DFT results

N₂ on F/Rh(111) at an F precoverage of 11.9 atoms/nm², 1.01 nm² cell
functional: RPBE//rev-vdW-DF2
remark: the same calculation in rev-vdW-DF2 missed its lab check on clean surfaces
adsorption energy (negative if bound): 0.18 eV
change in adsorption energy from the clean surface (positive if weaker): 0.38 eV